compound	symmetry	system	method	remark	result
YAgAl4Ge2	R-3m	(10-10) surface, 3.6 Å film	LDA	-	theoretical E_g 0.00 eV
CrNiMo2B2	Pnc2	-	HISS	doubtful: it includes the strain energy of another functional's geometry	excess enthalpy over a mechanical mixture of P4/nbm CrMoB and P4/nbm NiMoB 17.13 meV per atom
Sc5IrIn4	P4/mmm	(110) surface, 4.5 Å film	r2SCAN	-	surface energy σ 1.10 J/m^2
BiSbTe3	#31	2D sheet, number of layers: 1	TM	-	orientationally averaged effective hole mass (harmonic average) 0.611 m_0